compound; symmetry; case; functional; remark; result
Cu2ZnSiTe2S2; C2; vacancy on the S sublattice (VS); HSE06; -; "transition level above valence band (0/-1) 1.07 eV; transition level below conduction band (0/-1) 0.71 eV; transition level above valence band (-1/-2) 1.44 eV; transition level below conduction band (-1/-2) 0.34 eV"
LuScSi2O7; C2/m; randomly mixed alloy; r2SCAN; -; volume 12 Å³/atom
L10 FePt; P4/mmm; dilute Y solute; r2SCAN; it replaces Fe; "heat of solution at saturation 1.59 eV; change of volume 12.8 Å³ per solute atom"
YbPb(101); P4/mmm; YbPb termination above YbPb; r2SCAN; -; "outer atoms move out from slab middle (Yb) -0.03 Å; outer atoms move out from slab middle (Pb) 0.10 Å"
Zn2OS; I-42d; Zn on S's site, in the growth that favours it most; r2SCAN with HSE06 band edges; -; formation energy with Fermi level at valence band top (charge +2) -1.26 eV
TeSeO4; Cc; S on O's site, site 4a at 0.5 0.25 0.82; HSE06; further charges may be stable; "transition level above valence band (+4/+2) 0.75 eV; transition level below conduction band (+4/+2) 3.44 eV; transition level above valence band (+2/0) 1.27 eV; transition level below conduction band (+2/0) 2.92 eV; transition level above valence band (0/-2) 2.92 eV; transition level below conduction band (0/-2) 1.27 eV"
LiInNb3Cl9(001); P-1; Cl termination above In and Cl; r2SCAN; -; outer atoms move out from slab middle (Cl) -0.04 Å
SrCuInS3; P21/m; Sr-site La (LaSr); HSE06; further charges may be stable; "transition level above valence band (+1/-1) 1.60 eV; transition level below conduction band (+1/-1) 0.06 eV"